DFT results

## Ac4IrBr5 [Immm]
r²SCAN+rVV10 results
electrons per atom (filled shells, Ac 6d): 1.9
band centre from the Fermi level (filled shells, Ac 6d): -2.95 eV
electrons per atom (filled shells, Ac 5f): 0.3
band centre from the Fermi level (filled shells, Ac 5f): -3.59 eV
electrons per atom (filled shells, Ir 5d): 7.8
band centre from the Fermi level (filled shells, Ir 5d): -2.67 eV

## La2MgCoSn [P4/mmm]
DFT (r2SCAN) results
electrons per atom (filled shells, Sn 5s): 1.5
band centre from the Fermi level (filled shells, Sn 5s): -6.77 eV
electrons per atom (filled shells, Sn 5p): 3.2
band centre from the Fermi level (filled shells, Sn 5p): -1.34 eV

## MnNbRu₂ [P4/mmm]
DFT (r2SCAN) results
electrons per atom (filled shells, Nb 4d): 4.0
band centre from the Fermi level (filled shells, Nb 4d): -3.24 eV
electrons per atom (filled shells, Mn 3d): 5.5
band centre from the Fermi level (filled shells, Mn 3d): -2.86 eV
electrons per atom (filled shells, Ru 4d): 7.4
band centre from the Fermi level (filled shells, Ru 4d): -2.70 eV

## F₈KSn₂V [P1̄]
r²SCAN+U+rVV10 results
electrons per atom (filled shells, K 3p): 6.0
band centre from the valence band top (filled shells, K 3p): -12.49 eV
electrons per atom (filled shells, Sn 5s): 1.7
band centre from the valence band top (filled shells, Sn 5s): -4.16 eV
electrons per atom (filled shells, Sn 5p): 0.9
band centre from the valence band top (filled shells, Sn 5p): -4.53 eV

## Cu₂HfP₂ [P3̄m1]
DFT (r2SCAN) results
electrons per atom (filled shells, Hf 5d): 3.1
band centre from the Fermi level (filled shells, Hf 5d): -4.14 eV
electrons per atom (filled shells, Cu 3d): 9.7
band centre from the Fermi level (filled shells, Cu 3d): -3.94 eV
electrons per atom (filled shells, P 3p): 4.1
band centre from the Fermi level (filled shells, P 3p): -4.64 eV

## Ag₄FSe [P2₁/m]
DFT (r2SCAN) results
electrons per atom (filled shells, Ag 4d): 9.8
band centre from the Fermi level (filled shells, Ag 4d): -3.82 eV
electrons per atom (filled shells, Se 4p): 4.8
band centre from the Fermi level (filled shells, Se 4p): -2.77 eV
electrons per atom (filled shells, F 2p): 5.7
band centre from the Fermi level (filled shells, F 2p): -4.29 eV

## Al₂GaLa [Cmcm]
DFT (r2SCAN) results
electrons per atom (filled shells, Ga 4p): 2.1
band centre from the Fermi level (filled shells, Ga 4p): -2.88 eV
electrons per atom (filled shells, Al 3p): 2.0
band centre from the Fermi level (filled shells, Al 3p): -3.07 eV

## La3PdAu2Hg2In [Amm2]
DFT (r2SCAN) results
electrons per atom (filled shells, In 5p): 2.2
band centre from the Fermi level (filled shells, In 5p): -2.27 eV

## BeHfRb₂Se₄ [Fddd]
r²SCAN+rVV10 results
electrons per atom (filled shells, Rb 4p): 6.0
band centre from the valence band top (filled shells, Rb 4p): -10.72 eV
electrons per atom (filled shells, Hf 5d): 2.8
electrons per atom (filled shells, Se 4p): 4.7
band centre from the valence band top (filled shells, Se 4p): -1.82 eV

## C₂H₁₄N₂O₆P₂ [P2₁/c]
r²SCAN+rVV10 results
electrons per atom (filled shells, C 2p): 2.9
band centre from the valence band top (filled shells, C 2p): -4.45 eV
electrons per atom (filled shells, H 1s): 0.6
band centre from the valence band top (filled shells, H 1s): -5.25 eV
electrons per atom (filled shells, P 3p): 1.5
band centre from the valence band top (filled shells, P 3p): -4.95 eV

## Ni(VO)₂(PO₄)₂·4H₂O [I4/m]
r²SCAN+U results
electrons per atom (filled shells, Ni 3d): 8.2
band centre from the valence band top (filled shells, Ni 3d): -3.21 eV
electrons per atom (filled shells, V 3d): 3.0
band centre from the valence band top (filled shells, V 3d): -3.54 eV
electrons per atom (filled shells, H 1s): 0.4
band centre from the valence band top (filled shells, H 1s): -8.11 eV

## Mn₄NiO₈ [C2/m]
r²SCAN+U results
electrons per atom (filled shells, Ni 3d): 8.2
band centre from the valence band top (filled shells, Ni 3d): -3.00 eV
electrons per atom (filled shells, Mn 3d): 4.8
band centre from the valence band top (filled shells, Mn 3d): -4.16 eV
electrons per atom (filled shells, O 2p): 5.0
band centre from the valence band top (filled shells, O 2p): -3.66 eV

## HgP₂ [R3m]
r²SCAN+rVV10 results
electrons per atom (filled shells, Hg 5d): 10
band centre from the valence band top (filled shells, Hg 5d): -5.77 eV
electrons per atom (filled shells, P 3p): 3.3
band centre from the valence band top (filled shells, P 3p): -4.51 eV

## RhZn₂Zr [Pmmn]
DFT (r2SCAN) results
electrons per atom (filled shells, Zr 4d): 3.5
band centre from the Fermi level (filled shells, Zr 4d): -2.38 eV
electrons per atom (filled shells, Rh 4d): 8.5
band centre from the Fermi level (filled shells, Rh 4d): -2.62 eV
electrons per atom (filled shells, Zn 3d): 9.9
band centre from the Fermi level (filled shells, Zn 3d): -7.45 eV

## AcCeIN₂ [P2₁/m]
r²SCAN+rVV10 results
electrons per atom (filled shells, Ac 5f): 0.4
band centre from the valence band top (filled shells, Ac 5f): -1.96 eV
electrons per atom (filled shells, N 2p): 3.7
band centre from the valence band top (filled shells, N 2p): -1.35 eV
electrons per atom (filled shells, I 5p): 5.2
band centre from the valence band top (filled shells, I 5p): -3.19 eV

## Ag₂Ba₈Pt₃ [C2/m]
DFT (r2SCAN) results
electrons per atom (filled shells, Ba 5p): 6.0
band centre from the Fermi level (filled shells, Ba 5p): -14.30 eV
electrons per atom (filled shells, Pt 5d): 9.5
band centre from the Fermi level (filled shells, Pt 5d): -2.99 eV
electrons per atom (filled shells, Ag 4d): 9.9
band centre from the Fermi level (filled shells, Ag 4d): -5.03 eV

## BaSrInSn [Amm2]
DFT (r2SCAN) results
electrons per atom (filled shells, Sn 5s): 1.6
band centre from the Fermi level (filled shells, Sn 5s): -6.80 eV
electrons per atom (filled shells, Sn 5p): 3.7
band centre from the Fermi level (filled shells, Sn 5p): -1.40 eV

## C₁₃H₁₆Cl₃NO₇ [P1̄]
r²SCAN+rVV10 results
electrons per atom (filled shells, C 2p): 2.5
band centre from the valence band top (filled shells, C 2p): -4.72 eV
electrons per atom (filled shells, H 1s): 0.6
band centre from the valence band top (filled shells, H 1s): -4.53 eV
electrons per atom (filled shells, O 2p): 4.5
band centre from the valence band top (filled shells, O 2p): -3.18 eV

## Cl₆Fr₂Sn [Fm3̄m]
r²SCAN+rVV10 results
electrons per atom (filled shells, Sn 5s): 1.1
band centre from the valence band top (filled shells, Sn 5s): -7.39 eV
electrons per atom (filled shells, Sn 5p): 1.8
electrons per atom (filled shells, Cl 3p): 5.5
band centre from the valence band top (filled shells, Cl 3p): -1.05 eV

## smirnite (Bi₂O₅Te)
r²SCAN+rVV10 results
electrons per atom (filled shells, Te 5p): 2.0
band centre from the valence band top (filled shells, Te 5p): -4.38 eV
electrons per atom (filled shells, O 2p): 5.0
band centre from the valence band top (filled shells, O 2p): -2.63 eV

## ordered InBr₀.₂Cl₀.₈ [I4/m]
r²SCAN+rVV10 results
electrons per atom (filled shells, In 5s): 1.9
band centre from the valence band top (filled shells, In 5s): -3.21 eV
electrons per atom (filled shells, In 5p): 0.8
electrons per atom (filled shells, Br 4p): 5.3
band centre from the valence band top (filled shells, Br 4p): -3.37 eV
electrons per atom (filled shells, Cl 3p): 5.4

## In₄Rh₄Y₃ [Immm]
DFT (r2SCAN) results
electrons per atom (filled shells, Y 4d): 1.9
band centre from the Fermi level (filled shells, Y 4d): -2.44 eV
electrons per atom (filled shells, Rh 4d): 8.5
band centre from the Fermi level (filled shells, Rh 4d): -2.25 eV
electrons per atom (filled shells, In 5s): 1.1
band centre from the Fermi level (filled shells, In 5s): -6.17 eV

## AuGeLa₄O [Cmcm]
DFT (r2SCAN) results
electrons per atom (filled shells, La 5d): 2.0
band centre from the Fermi level (filled shells, La 5d): -2.04 eV
electrons per atom (filled shells, La 4f): 0.2
band centre from the Fermi level (filled shells, La 4f): -2.42 eV
electrons per atom (filled shells, Au 5d): 9.5
band centre from the Fermi level (filled shells, Au 5d): -4.90 eV

## AsHf₄Ir [P4/mcc]
DFT (r2SCAN) results
electrons per atom (filled shells, Hf 5d): 3.0
band centre from the Fermi level (filled shells, Hf 5d): -2.04 eV
electrons per atom (filled shells, Ir 5d): 7.9
band centre from the Fermi level (filled shells, Ir 5d): -3.54 eV
electrons per atom (filled shells, As 4s): 1.5
band centre from the Fermi level (filled shells, As 4s): -12.12 eV